Simulation summary

Calculations on an O atom (bonded to 2 In, 1 Ga and 1 Zn; 3.39 Å from the defect) at an O vacancy holding one H (charge -1; as H on metal; the missing O was bonded to 1 In, 1 Ga and 2 Zn; nearest metals Ga at 1.5 Å, In at 1.9 Å, Zn at 2.2 Å, In at 3.0 Å and In at 3.6 Å) in amorphous InGaZnO_x (In/Ga/Zn molar ratio 2/1/2) with LAK on r2SCAN geometries (remark: such values missed their lab check; a learned potential made the glass; metals trap two of the electrons, and in HSE06 such forms are almost never as stable as charge +1) yield a nuclear quadrupole coupling constant C_Q of ¹⁷O of -1.47 MHz.
With r2SCAN+rVV10, we obtain for a surface Si atom (bonded to H and 3 Si, and to B of the adsorbate; 0.5 Å below the adsorbate-free surface's top heavy atom) beside intact adsorbed BH3 on bare Si(100) slab with p(2×2) dimer buckling (coverage 0.85 per nm²) (remark: partly dissociated, with a bond stretched by over 18%) a length of the Si–H bond of 1.61 angstrom, a shortest Si–Si bond of 2.35 angstrom, a max. Si-Si bond distance of 2.36 angstrom and a Si–B(ads) bond length of 2.28 angstrom.